{"compound": "gas-phase dissociation MgH(vinyl)⁻ → Mg(vinyl)⁻ + H", "method": "ωB97M-V//ωB97X-D3(BJ)", "remark": "not checked against measurements", "dissociation energy at 0 K [eV]": 2.13}
{"compound": "amorphous In-Zn oxide (In:Zn = 5:1)", "system": "O atom (bonded to 2 In and 2 Zn at 1.94 to 2.19 Å), defect-free, quenched sample 1", "method": "HSE06 on r2SCAN geometries", "remark": "such values missed their lab check; a learned potential made the glass", "quadrupole coupling C_Q of ¹⁷O [MHz]": -1.56}